formula; space group; functional; energy relative to the P21/m structure [meV/atom]
AuAg; P4/nmm; PET-MAD-S 1.6 (machine-learned potential); 39.33